Calculated properties

Crystal; Symmetry; System; Theory; E_vac − E_CBM [eV]
ZnLaPO; P4/nmm; (1 0 0) facet, t_film = 12.0 Å; PBEsol; 2.86
InBa₂O₃Cl; P4/nmm; (1 0 0) facet, t_film = 8.4 Å; PBEsol; 3.19